CuCo(PO4)2 in P21/m
functional: r2SCAN+U
linear pressure coefficient of E_g: -15.8 meV/GPa
calculated volume deformation potential of the band gap a_V: 0.69 eV
calculated derivative of the smallest direct gap with respect to ln V: 0.89 eV
logarithmic derivative of the magnetic moment with respect to volume: -0.05
B: 43.9 GPa

NbFeRu2 in Fm-3m
functional: r2SCAN meta-GGA
N(E_F): 0.28 per eV per atom